| formula | space group | case | method | remark | result | experimental value |
|---|---|---|---|---|---|---|
| ZnCa2BaO4 | Cmmm | - | DFT-PBEsol | - | E_form -2.36 eV atom⁻¹ | - |
| Pd2AgSn2 | P-3m1 | - | optB88-vdW | - | density of electronic states g(E) within roughly 0.2 eV on either side of the Fermi level 0.293 states/eV per atom | - |
| In3Cu3SiSe8 | P-4 | - | optPBE-vdW | - | E_form -0.42 eV atom⁻¹ | - |
| Cu4HgHf | F-43m | - | DFT-HSE06 | - | calculated bandgap energy 0.00 eV | - |
| As2SSe2 | R-3m | - | DFT (LDA) | without LO-TO splitting | top zone-centre optical mode 263 cm-1 | - |
| YRuGa5 | P4/mmm | - | MACE-MPA-0 (machine-learned potential) | without LO-TO splitting | top zone-centre optical mode 235 cm-1 | - |
| TiZrN2 | P4/mmm | - | DFT-PBEsol | - | (ρλ)_ab 6.464 10⁻¹⁶ Ω m²; out-of-plane (c-axis) ρλ product 6.227 10⁻¹⁶ Ω m²; energy per atom referenced to the P-6m2 structure -47.92 meV/atom | - |
| AuRb2Cs2IBr2 | Cmmm | - | DFT-PBEsol | doubtful | CBM effective mass 0.61 m_0 | - |
| ZnRhRuV | F-43m | - | DFT-r2SCAN | - | calculated bandgap energy 0.00 eV | - |
| Zn3IrLa4 | P4/mmm | - | rev-vdW-DF2 | doubtful: it includes the strain energy of another functional's geometry | E_form -0.38 eV atom⁻¹ | - |
| Al2Cu2NiPtTi2 | P-4m2 | - | SG4 | doubtful: the average over energy may be far from the value at the Fermi level itself, and can even change the other way | density of electronic states g(E) within roughly 0.2 eV on either side of the Fermi level 0.460 states/eV per atom | - |
| CsNaOsO4 | I-4 | - | HISS+SOC | - | CBM effective mass 4.80 m_0 | - |
| Ga4InP2As3 | R3m | pressure: 2 GPa | PET-OMAD-S (machine-learned potential) | without LO-TO splitting | top zone-centre optical mode 373 cm-1 | - |
| GaMnGe | P4/nmm | (100) plane strained biaxially by -3.6%, remaining dimensions unchanged | MS-PBEl | - | density of electronic states g(E) within roughly 0.2 eV on either side of the Fermi level 0.363 states/eV per atom; spin polarization near E_F -12.93 %; maximum local spin moment 1.970 Bohr magnetons | unstrained GaMnGe (Cu2Sb type, P4/nmm): ordered moment = 1.66 μB (for Mn, M(I) site) |
| CdMg3O4 | Cmmm | pressure: 10 GPa | DD-r2SCANH | - | calculated bandgap energy 5.65 eV | - |
| full-Heusler TiRh2Mn | - | - | DFT-r2SCAN | without LO-TO splitting | top zone-centre optical mode 244 cm-1 | - |
| TaGa2Al | I4/mmm | - | r2SCAN+SOC | - | E_form -0.22 eV atom⁻¹ | - |
| B4N2PAs | R3m | +0.8% axial strain in the [11-20] direction | GFN1-xTB (tight binding) | - | atomic volume 9.3 Å³/atom | - |
| Na2TlInI4 | P2/m | - | DFT-HSE06 | - | calculated bandgap energy 3.02 eV | - |
| CdN6 | C2 | -1.2% axial strain in the [100] direction | DFT-r2SCAN | - | unit-cell parameter a 13.77 Å; lattice parameter b 5.427 Å; cell parameter along the c axis 5.436 Å; volumetric mass density 3.282 g/cm^3; mean distance to the closest neighbouring atom 1.314 Å; shortest center-to-vertex distance in the N coordination polyhedron 1.144 Å | unstrained CdN6 (orthorhombic, Pbca): density = 3.24 g/cm³ (298 K) |
| RuSrTeO6 | P312 | pressure: 5 GPa | MACE-MPA-0 (machine-learned potential) | - | atomic volume 14.0 Å³/atom | - |
| AlZr5 | Cmmm | - | DFT-r2SCAN | - | softest optical mode frequency at q = 0 (negative if unstable) 99.81 cm-1 | - |
| CdGe2I6 | C2/m | - | rVV10 | - | atomic volume 36.7 Å³/atom | - |
| Y2O2Te | I4/mmm | pressure: 2.5 GPa | DFT-r2SCAN | without LO-TO splitting | top zone-centre optical mode 531 cm-1 | - |
| Li2YScSeS3 | Pm | - | DFT-r2SCAN | - | static k value 20.0 | - |
| Al2Mg2O5 | Ima2 | - | DD-r2SCANH | - | calculated bandgap energy 7.01 eV | - |
| Cr2AgScO8 | I-4m2 | pressure: 5 GPa | DFT-PBEsol | - | calculated minimum vertical band gap 0.438 eV | - |
| Al3Cd5 | P4/mmm | - | DFT-r2SCAN | - | volumetric mass density 6.688 g/cm^3; mean distance to the closest neighbouring atom 3.013 Å; unit-cell parameter a 6.066 Å; cell parameter along the c axis 4.339 Å; mean distance between the Cd site and its first-shell neighbors 3.190 Å | - |
| Ir3Si2 | P-3m1 | - | PET-OMAD-S (machine-learned potential) | - | softest optical mode frequency at q = 0 (negative if unstable) 134.5 cm-1 | - |
| Hf2Ru | I4/mmm | - | LDA (VWN) | - | density of electronic states g(E) within roughly 0.2 eV on either side of the Fermi level 1.032 states/eV per atom; Fermi velocity averaged over the Fermi surface 3.261 10⁵ m/s | - |
| Cd2Mg2Se3Te | Pm | - | PET-OMat-S (machine-learned potential) | - | atomic volume 30.0 Å³/atom | - |
| Sn4SiGe3 | Pmm2 | - | mBEEF | - | density of electronic states g(E) within roughly 0.2 eV on either side of the Fermi level 0.060 states/eV per atom | - |